Compound, Space group, System, Functional, Remark, Result, lab value
TiZrW2Si2, No. 107, -, PBEsol, -, lowest Γ-point phonon frequency excluding acoustic modes (imaginary reported as negative) 136.4 cm^-1, -
BaMn2Bi2, No. 139, -, r2SCAN, -, lowest Γ-point phonon frequency excluding acoustic modes (imaginary reported as negative) 57.44 cm^-1, -
Hf4Au4InGa3, No. 215, -, PET-OMAD-S (machine-learned potential), -, lowest Γ-point phonon frequency excluding acoustic modes (imaginary reported as negative) 81.07 cm^-1, -
CdHg5S2Se4, P1, +0.5% biaxial strain in the (001) plane, Stillinger-Weber (force field), -, lowest Γ-point phonon frequency excluding acoustic modes (imaginary reported as negative) 51.43 cm^-1, -
RbAuF6, No. 166, -, PBEsol, -, lowest Γ-point phonon frequency excluding acoustic modes (imaginary reported as negative) -33.75 cm^-1; mean electronic dielectric constant ε_∞ 2.399; mean long-wavelength refractive index 1.549; refractive index difference n_e − n_o 0.042, -
Cr5Te, Cmmm, at 8 GPa, MACE-MPA-0 (machine-learned potential), -, lowest Γ-point phonon frequency excluding acoustic modes (imaginary reported as negative) 63.56 cm^-1, -
PbCdSnS3, No. 156, biaxially strained by +0.75% in the (0001) plane, r2SCAN, -, lowest Γ-point phonon frequency excluding acoustic modes (imaginary reported as negative) 31.75 cm^-1, -
KLa2NbO6, No. 12, biaxially strained by +2% in the (001) plane, PET-MAD-S 1.6 (machine-learned potential), -, lowest Γ-point phonon frequency excluding acoustic modes (imaginary reported as negative) 84.29 cm^-1, -
In3Ga2Al2P7, No. 160, -, PBEsol, -, lowest Γ-point phonon frequency excluding acoustic modes (imaginary reported as negative) 35.52 cm^-1, -
Cd5SSe2Te2, R3m, -, PET-OMAD-S (machine-learned potential), -, lowest Γ-point phonon frequency excluding acoustic modes (imaginary reported as negative) 36.33 cm^-1, -
Na3AuSe2, No. 167, using the Na3AuS2 cell parameters, PBEsol, -, lowest Γ-point phonon frequency excluding acoustic modes (imaginary reported as negative) 48.58 cm^-1; mean electronic dielectric constant ε_∞ 5.310; mean long-wavelength refractive index 2.304; refractive index difference n_e − n_o 0.624, -
VRuPdAu, No. 47, -, r2SCAN, doubtful, lowest Γ-point phonon frequency excluding acoustic modes (imaginary reported as negative) 102.0 cm^-1, -
Ba2GeO4, Fddd, -, r2SCAN, -, lowest Γ-point phonon frequency excluding acoustic modes (imaginary reported as negative) 40.67 cm^-1; mean electronic dielectric constant ε_∞ 3.241; mean long-wavelength refractive index 1.800, "Ba2GeO4 (orthorhombic, Pnma): refractive index 1.87 (at 589 nm, greatest principal value)"
Zn2HgO3, R-3m, -, r2SCAN, -, lowest Γ-point phonon frequency excluding acoustic modes (imaginary reported as negative) 76.76 cm^-1, -
Ni3AgN, Pm-3m, -3% biaxial strain in the (001) plane, PBEsol, -, lowest Γ-point phonon frequency excluding acoustic modes (imaginary reported as negative) 121.7 cm^-1, -
SrZnOTe, No. 186, "(10-10) plane strained biaxially by +1.5%, remaining dimensions unchanged", r2SCAN, -, lowest Γ-point phonon frequency excluding acoustic modes (imaginary reported as negative) 36.83 cm^-1; mean electronic dielectric constant ε_∞ 5.412; mean long-wavelength refractive index 2.326, -
RhPt2Sn, No. 123, "uniaxially strained by +2.4% along [110], zero transverse strain", r2SCAN, -, lowest Γ-point phonon frequency excluding acoustic modes (imaginary reported as negative) 90.21 cm^-1, -
KNa2CdH5, Immm, on the lattice of KNa2MgH5, r2SCAN+D4, -, lowest Γ-point phonon frequency excluding acoustic modes (imaginary reported as negative) 71.01 cm^-1; mean electronic dielectric constant ε_∞ 3.752; mean long-wavelength refractive index 1.937, -
InVO4, Cmcm, +2.25% shear strain between [010] and [001], BLYP, -, lowest Γ-point phonon frequency excluding acoustic modes (imaginary reported as negative) 99.76 cm^-1, -
LaCuSb, No. 194, -, PET-OMat-S (machine-learned potential), -, lowest Γ-point phonon frequency excluding acoustic modes (imaginary reported as negative) 21.76 cm^-1, -
2H delafossite copper aluminum oxide, -, -1.5% axial strain in the [1-100] direction, PBEsol, -, "lowest Γ-point phonon frequency excluding acoustic modes (imaginary reported as negative) 74.86 cm^-1; average κ_L at 300 K 65.09 W/m·K; κ_lat ⊥ c at 300 K 58.05 W/m·K; lattice thermal conductivity parallel to c (300 K) 79.18 W/m·K; isotopically pure lattice thermal conductivity κ_pure at 300 K, averaged over x, y and z 66.05 W/m·K", "unstrained CuAlO2 (delafossite, R-3m): thermal conductivity 3.5 W/(m K) (298 K), thermal conductivity 3.5 W/(m K) (298 K, bulk material)"
MgYAu2Cd2, No. 164, -, PET-OMAD-S (machine-learned potential), -, lowest Γ-point phonon frequency excluding acoustic modes (imaginary reported as negative) 49.60 cm^-1, -
KAuSe2, No. 127, "(100) plane strained biaxially by -3%, remaining dimensions unchanged", PET-MAD-S 1.6 (machine-learned potential), -, lowest Γ-point phonon frequency excluding acoustic modes (imaginary reported as negative) 25.97 cm^-1, -
Ba3Lu4O9, No. 155, +5.4% [11-20]/[1-100] shear strain, r2SCAN, -, lowest Γ-point phonon frequency excluding acoustic modes (imaginary reported as negative) 24.02 cm^-1; mean electronic dielectric constant ε_∞ 4.030; mean long-wavelength refractive index 2.008, -
MgGeSb2, No. 122, at a pressure of 1.5 GPa, MACE-MPA-0 (machine-learned potential), -, lowest Γ-point phonon frequency excluding acoustic modes (imaginary reported as negative) 36.53 cm^-1, -
Cd3ZnS2Te2, No. 156, at a pressure of 4.5 GPa, HSE06, -, lowest Γ-point phonon frequency excluding acoustic modes (imaginary reported as negative) 19.02 cm^-1, -
ordered CdS0.2Se0.8, No. 160, -, LDA, -, lowest Γ-point phonon frequency excluding acoustic modes (imaginary reported as negative) 22.17 cm^-1, -
Ge7STe6, No. 166, -, PBEsol, -, lowest Γ-point phonon frequency excluding acoustic modes (imaginary reported as negative) -96.15 cm^-1, -
zircon-type lutetium orthovanadate, No. 141, biaxially strained by +0.8% in the (001) plane, SevenNet-0+D3(BJ) (machine-learned potential), -, lowest Γ-point phonon frequency excluding acoustic modes (imaginary reported as negative) 88.15 cm^-1, -
Sc4GaPS2, No. 10, -, PBEsol, -, lowest Γ-point phonon frequency excluding acoustic modes (imaginary reported as negative) 122.8 cm^-1; λ_ep 0.207; electron mean free path (EMFP) at 300 K 10.05 nm, -
W4AlGe, No. 97, using the Ta4AlGe cell parameters, PET-OMAD-S (machine-learned potential), -, lowest Γ-point phonon frequency excluding acoustic modes (imaginary reported as negative) 87.82 cm^-1, -
alpha-tungsten carbide, -, "uniaxially strained by +2.4% along [0001], zero transverse strain", SevenNet-0 (machine-learned potential), -, lowest Γ-point phonon frequency excluding acoustic modes (imaginary reported as negative) 359.3 cm^-1, -